Computed values

α-cristobalite SiO2(101) with 4.9 single silanols per nm², band of the Hf-N stretch of N bonded to two C and Hf (mixed with the N-C stretch of CH2 bonded to C and N; the 2nd highest in wavenumber of 3 such; one mode per cell) at the reacting site after the step O-H* + Hf(NEtMe)4 → O-Hf(NEtMe)3* + HNEtMe, 1.6 nm² cell by rev-vdW-DF2 (remark: the product may have lower forms) → mean length of the stretching bonds 2.043 Å